Compound	Case	Theory	a$_{iso}$(¹⁷O) [MHz]	¹⁷O dipolar hyperfine coupling T (A∥ = a$_{iso}$ + 2T) [MHz]	¹⁷O C$_{Q}$ [MHz]	Quadrupolar asymmetry parameter η$_{Q}$	net unpaired spin inside the atomic Voronoi polyhedron [electrons]	Local s-channel spin population (PAW-sphere projection) [electrons]
monoclinic HfO$_{2}$	palladium replacing hafnium ($\mathrm{Pd_{Hf}}$), charge +1, spin 1/2, about C1 symmetry, nucleus: O with 1 Pd at 2.01 Å and 2 Hf at 2.32 to 2.33 Å, with the most spin	HSE	-57.6	-126	-12.4	0.80	0.863	0.013